zeta-Nb2O5, rhenium incorporated on the niobium sublattice, 1/8 substitution; HSE06 hybrid DFT; calculated max. energy gap near E_F: 1.686 eV; calculated HOMO-LUMO energy gap ΔE_HL: 1.566 eV; net magnetic moment of the simulation cell (spin only): 2 Bohr magnetons; maximum site-projected spin moment: 1.563 Bohr magnetons [experiment: undoped Nb2O5 (U3O8 type): band gap 3.3 eV]